Calculated properties

BaSrHf₂O₆ (P4/mmm) (+2% uniaxial strain along [110]) was studied in RPBE, where its calculated Eg equals 3.55 eV.

Li3N (P6/mmm) (+3% biaxial strain in the (10-10) plane, other dimensions held) was studied in GW (G0W0 from PBE), where its calculated Eg equals 1.58 eV. Measurements on unstrained Li3N (P6/mmm) find a band gap of 2.2 eV (300 K).

Within HSE06@PBE, a nanosheet of Pb₂SSe is found to have a calculated Eg of 1.76 eV.

Ga₅AlP₄As₂ (P3m1) (+1.6% uniaxial strain along [11-20]) was studied in HSE06@PBE, where its calculated Eg equals 1.04 eV.